Simulation summary

1. trigonal BaPdBiH in #156, (10-11) facet, another termination: r2SCAN+rVV10 surface energy 0.61 J/m2
2. NiBe4Al in P63mc: r²SCAN net magnetic moment 0.00 μB/atom
3. cubic (3C) BN layer with a thickness of 4 µm and a doping density of 4 × 10¹⁵ cm⁻³: PBEsol energy above the binaries 0.0 meV per atom
4. elpasolite caesium silver antimony chloride: r2SCAN+rVV10 net magnetic moment 0.00 μB/atom